Computed values

* hcp Ru(0001) with an ordered adlayer of one O atom per two primitive surface cells, p(2×1) pattern, 13 Å² surface cell: r2SCAN meta-GGA (remark: the layer's order was imposed) mean length of the Ru–O bonds joining the added atoms to the substrate 1.99 Å
* CsCl-type RuSi(110) with one adsorbed O atom per cell, 96 Å² surface cell: r2SCAN meta-GGA mean length of the Ru–O bonds joining the added atoms to the substrate 2.17 Å, mean length of the Si–O bonds joining the added atoms to the substrate 1.64 Å